First-principles data

Q: What does r2SCAN+rVV10 give for wurtzite GaN with Sr on 8.33% of the cation sites and Hf on 8.33% of the cation sites (stress-free, one quasi-random Ga40Sr4Hf4N48 cell)?
A: The mean Born effective charge of nitrogen at right angles to the c axis is -2.72 e and the average Born effective charge of N along the c axis is -2.89 e.